Computed values

We ran vdW-DF3-opt2 on tephroite (manganese orthosilicate) and found that its elastic constant C33 is 239 GPa, its elastic constant C44 is 41.0 GPa and its elastic constant C66 is 31.4 GPa.